DFT (r2SCAN) gives Hf at the Σ11 (113)[1-10] symmetric tilt grain boundary in fcc Cu (substituting on the most open Cu site, one solute atom per 0.85 nm²) (remark: this method missed its lab check) a segregation energy from a substitutional site in bulk Cu (negative if bound) of -0.39 eV.